Computed values

Hg3Al3S3IBr2 [P31m]
functional: SOGGA
reciprocal of the direction-averaged inverse hole effective mass: 0.158 m0
Voigt–Reuss–Hill shear modulus: 7.33 GPa
Hill-averaged Young's modulus: 19.17 GPa
highest Γ-point phonon frequency of the simulation cell: 489.3 cm⁻¹
Poisson's ratio (Hill): 0.308